Simulation summary

## Pd₂CoCuIn₈ (space group P422, No. 89)
revPBE results
ΔHf: -0.14 eV/atom